Computed values

r²SCAN+rVV10 gives zinc beryllium telluride (Zn3BeTe4) in No. 121 (temperature: 300, grain: 20) a κph ∥ c (300 K, BTE, r2SCAN) of 15.14 W m⁻¹ K⁻¹.

r²SCAN+rVV10 gives magnesium mercury sulfide (Mg2HgS3) in No. 36 (temperature: 300) a κph ∥ c (300 K, BTE, r2SCAN) of 2.91 W m⁻¹ K⁻¹.

r2SCAN meta-GGA gives wurtzite-stannite CdLi2GeS4 (temperature: 300) a κph ∥ c (300 K, BTE, r2SCAN) of 5.03 W m⁻¹ K⁻¹.

r²SCAN+rVV10 predicts that CuCd2GaTe4 in I-4 (temperature: 300) has a κph ∥ c (300 K, BTE, r2SCAN) of 4.34 W m⁻¹ K⁻¹.

r²SCAN+rVV10 gives SiTeS in Pbam (temperature: 300) a κph ∥ c (300 K, BTE, r2SCAN) of 5.85 W m⁻¹ K⁻¹.

r²SCAN+rVV10 predicts that zinc indium tin phosphide (ZnIn2SnP4) in No. 82 (temperature: 300) has a κph ∥ c (300 K, BTE, r2SCAN) of 38.49 W m⁻¹ K⁻¹.

r2SCAN meta-GGA predicts that scandium gallium oxide (ScGaO3) in No. 12 (temperature: 300) has a κph ∥ c (300 K, BTE, r2SCAN) of 18.33 W m⁻¹ K⁻¹.

r2SCAN meta-GGA gives Zn6VO16P3 in No. 1 (temperature: 300) a κph ∥ c (300 K, BTE, r2SCAN) of 1.19 W m⁻¹ K⁻¹.

r²SCAN+rVV10 predicts that copper magnesium indium telluride (CuMgInTe3) in No. 122 (temperature: 300) has a κph ∥ c (300 K, BTE, r2SCAN) of 4.92 W m⁻¹ K⁻¹.

r2SCAN meta-GGA gives cadmium beryllium telluride (Cd2BeTe3) in No. 36 (temperature: 300) a κph ∥ c (300 K, BTE, r2SCAN) of 4.81 W m⁻¹ K⁻¹.

r²SCAN+rVV10 gives InCuSiTe4 in No. 82 (temperature: 300) a κph ∥ c (300 K, BTE, r2SCAN) of 2.84 W m⁻¹ K⁻¹.

r²SCAN+rVV10 gives SiSe in No. 14 (temperature: 300) a κph ∥ c (300 K, BTE, r2SCAN) of 10.03 W m⁻¹ K⁻¹.

r2SCAN meta-GGA predicts that calcium lead telluride (CaPbTe2) in No. 166 (temperature: 300) has a κph ∥ c (300 K, BTE, r2SCAN) of 1.41 W m⁻¹ K⁻¹.

r²SCAN+rVV10 gives Ga4HgAs4Se in No. 44 (temperature: 300) a κph ∥ c (300 K, BTE, r2SCAN) of 4.55 W m⁻¹ K⁻¹.

r2SCAN meta-GGA predicts that indium aluminum nitride (In3AlN4) in No. 31 (temperature: 300) has a κph ∥ c (300 K, BTE, r2SCAN) of 55.06 W m⁻¹ K⁻¹.

r2SCAN meta-GGA predicts that copper indium gallium telluride (Cu2InGaTe4) in No. 121 (temperature: 300) has a κph ∥ c (300 K, BTE, r2SCAN) of 7.47 W m⁻¹ K⁻¹.

r²SCAN+rVV10 gives magnesium mercury telluride (Mg2HgTe3) in No. 44 (temperature: 300) a κph ∥ c (300 K, BTE, r2SCAN) of 1.58 W m⁻¹ K⁻¹.

r²SCAN+rVV10 gives copper magnesium indium selenide (CuMg2InSe4) in No. 121 (temperature: 300) a κph ∥ c (300 K, BTE, r2SCAN) of 5.77 W m⁻¹ K⁻¹.

r²SCAN+rVV10 predicts that Hg2GeSiP4 in No. 82 (temperature: 300, grain: 1) has a κph ∥ c (300 K, BTE, r2SCAN) of 2.37 W m⁻¹ K⁻¹.

r²SCAN+rVV10 predicts that rubidium magnesium telluride (Rb2Mg2Te3) in No. 62 (temperature: 300) has a κph ∥ c (300 K, BTE, r2SCAN) of 0.57 W m⁻¹ K⁻¹.

r2SCAN meta-GGA predicts that BeZnSi2N4 in No. 7 (temperature: 300) has a κph ∥ c (300 K, BTE, r2SCAN) of 40.84 W m⁻¹ K⁻¹.

r2SCAN meta-GGA gives chalcopyrite CuGaTe2 in I-42d (temperature: 300) a κph ∥ c (300 K, BTE, r2SCAN) of 11.87 W m⁻¹ K⁻¹. Experimentally, it has a thermal conductivity of 0.064 W/(cm K) (chalcopyrite).

r2SCAN meta-GGA gives cesium copper tantalum selenide (CsCu2TaSe4) in No. 40 (temperature: 300) a κph ∥ c (300 K, BTE, r2SCAN) of 1.17 W m⁻¹ K⁻¹.

r²SCAN+rVV10 gives SnZnCuAgTe4 in No. 82 (temperature: 300) a κph ∥ c (300 K, BTE, r2SCAN) of 3.12 W m⁻¹ K⁻¹.

r²SCAN+rVV10 predicts that Ga4CdAs4S in No. 82 (temperature: 300) has a κph ∥ c (300 K, BTE, r2SCAN) of 6.73 W m⁻¹ K⁻¹.

r2SCAN meta-GGA predicts that yttrium zirconium oxide (Y4Zr3O12) in No. 1 (temperature: 300) has a κph ∥ c (300 K, BTE, r2SCAN) of 2.96 W m⁻¹ K⁻¹.

r²SCAN+rVV10 gives In4AsP3 in No. 121 (temperature: 300) a κph ∥ c (300 K, BTE, r2SCAN) of 37.11 W m⁻¹ K⁻¹.

r2SCAN meta-GGA predicts that yttrium scandium nitride (Y2ScN3) in No. 12 (temperature: 300) has a κph ∥ c (300 K, BTE, r2SCAN) of 9.14 W m⁻¹ K⁻¹.

r2SCAN meta-GGA gives CdGaPS in P3m1 (temperature: 300) a κph ∥ c (300 K, BTE, r2SCAN) of 17.79 W m⁻¹ K⁻¹.

r2SCAN meta-GGA predicts that silver magnesium indium selenide (AgMg2InSe4) in No. 31 (temperature: 300) has a κph ∥ c (300 K, BTE, r2SCAN) of 2.19 W m⁻¹ K⁻¹.

r2SCAN meta-GGA gives Zn5Te4S in No. 82 (temperature: 300) a κph ∥ c (300 K, BTE, r2SCAN) of 9.40 W m⁻¹ K⁻¹.

r2SCAN meta-GGA gives magnesium mercury sulfide (MgHg3S4) in No. 121 (temperature: 300) a κph ∥ c (300 K, BTE, r2SCAN) of 0.51 W m⁻¹ K⁻¹.